[r2SCAN+D3(BJ)] LiAgGeO₃ (P2₁2₁2₁, no. 19) (remark: doubtful: the cell and its end members may not have kept one structure): mixing energy relative to Ag₂GeO₃ and Li₂GeO₃ in the P212121 structure = -13.23 meV per atom